Ti2AgAu3 (space group Imma, orthorhombic)
functional: AM05
remark: doubtful: it includes the strain energy of another functional's geometry
TiAg2–TiAu2 mixing energy (P4/nmm endmembers as reference): -52.48 meV/atom

Co2NiCuAl4 (space group P4/mmm, tetragonal), H_i^{×}, 32-atom supercell, elemental reference states
functional: r²SCAN
remark: doubtful: it includes the strain energy of another functional's geometry
E_f: 0.9 eV

YAlGeO5 (space group Pbam, orthorhombic), Si_Ge, 1/4 substitution
functional: r2SCANh
calculated largest spacing between adjacent energy levels near the Fermi level: 5.996 eV
calculated E_LUMO − E_HOMO: 5.996 eV

Y3Rh2NiIn3 (space group P31m, trigonal), Sc_Y, 1/9 substitution
functional: r2SCAN+rVV10
energy of substitution: 0.3 eV

(110)-oriented PdNiIn2 surface (space group Fm-3m, cubic), 6.8-Å-thick slab
functional: HSE
calculated Eg: 0.0 eV

Ti3Cr2Si3 (space group P63/mcm), V substituting for Ti, 1 in 12
functional: HSE
average DOS within approximately ±0.4 eV of the Fermi level: 0.452 states/eV per atom

(110)-oriented SrPbSe2 surface (space group P4/mmm, tetragonal), 18.4-Å-thick slab
functional: r²SCAN
calculated minimum direct band gap: 1.512 eV

(010)-oriented BaPd2Al5 surface (space group Immm, orthorhombic), 11.0-Å-thick slab
functional: r²SCAN
workfunction: 3.5 eV